DFT results

| Formula | Space group | System | Theory | Transition level above valence band (+2/+1) [eV] | Transition level below conduction band (+2/+1) [eV] | Transition level above valence band (+1/0) [eV] | Transition level below conduction band (+1/0) [eV] | Transition level above valence band (0/-1) [eV] | Transition level below conduction band (0/-1) [eV] |
|---|---|---|---|---|---|---|---|---|---|
| AgCsO | I4/mmm, tetragonal | C replacing O | r2SCAN+rVV10 with HSE06 band edges | 0.60 | 2.15 | 1.75 | 0.99 | 2.31 | 0.43 |